1. gaseous Co(CO)2(NO)(NH3)⁺, doublet, cation of: amminedicarbonyl(nitrosyl)cobalt: ωB97X-D3(BJ) Hirshfeld spin population on each CO ligand 0.01, Hirshfeld spin population on the nitrosyl ligand -0.82, Hirshfeld spin population of the ammine ligand 0.04
2. amorphous Ti₄₂C₁₇N₄₁ with one added Bi atom, relaxed from the largest voids, site-averaged: r²SCAN (remark: not checked against measurements; a learned potential made the glass; the glass settled further at some sites) solution energy relative to bulk Bi 1.75 eV
3. gas-phase dissociative ionization e⁻ + InH(OEt) → InH + OEt⁺ (rearranged) + 2 e⁻: B2GP-PLYP-D3(BJ)//ωB97X-D3(BJ) (remark: not checked against measurements) 0 K thermochemical limit for the reaction 8.13 eV
4. β-Si₃N₄(0001) with 6.0 NH₂/nm² and 6.0 NH/nm², band of the C-H stretch of CH3 bonded to N (mixed with the symmetric C-H stretch of CH3 bonded to N; the 3rd highest in wavenumber of 3 such; 2 modes per cell) at the reacting site after the step N-H* + HfCp(NMe2)3 → N-Hf(C5H5)(NMe2)2* + HNMe2, supercell cross-section 1.5 nm²: rev-vdW-DF2 (remark: not checked against measurements; the product may have lower forms) out-of-plane IR intensity per cell 31 km/mol
5. isolated He⁰–Te⁰ atom pair, pair energy minus the sum of the isolated-atom energies, lowest state found: scalar-relativistic r2SCAN (remark: not checked against measurements) V(r = 0.35 Å) 624.8 eV, V(r = 0.4 Å) 445.3 eV, V(r = 0.45 Å) 327.7 eV, V(r = 0.5 Å) 247.9 eV, V(r = 0.6 Å) 149.8 eV, V(r = 0.7 Å) 93.07 eV
6. clean Si(001)-2x1, one subsurface As just under the site, reaction SiH2Cl2(g) → SiHCl2* + H* (dissociative adsorption) at the two atoms of one dimer (bare Si and bare Si), periodic surface cell, 2.36 nm²: HSE06-D3(BJ)//r2SCAN+rVV10 (remark: not checked against measurements; its electronic state is in doubt) E_ads before reaction (negative = bound) -0.46 eV, E(product) − E(separated reactants) -2.24 eV, reaction energy ΔE, separated reactants → product, at the most favorable site found -2.48 eV
7. second activated complex formed when an aqueous HF₂⁻ ion cleaves the silicon–oxygen bond of the SiO₂ model compound Si(OH)F₂-OSi(OH)₃, 3 further explicit waters, etchant at 1 mol/L, associative path; at this point: Si-F forms and H transfer: ωB97M-V/SMD//B3LYP-D4 WBI of the Si–O bond to the leaving group 0.59, IAO atomic charge at the Si centre 1.98 e, leaving-oxygen IAO charge -1.03 e, Wiberg bond index (WBI) for the incipient Si–F bond 0.14
8. (100) germanium with a 2×1 dimer reconstruction and every dimer atom singly H-terminated, etch step (*Ge)2(*GeH)GeF + H2O(g) → (*Ge)2GeF(OH) + *GeH2 (H2O breaking the Ge-Ge dimer bond), supercell cross-section 1.28 nm²: r2SCAN+rVV10 (remark: its k-points omit Γ, so the gap may be too wide) highest occupied level of the slab relative to the vacuum level before reaction -5.22 eV, E_LUMO (slab, before reaction, vs. vacuum) -3.83 eV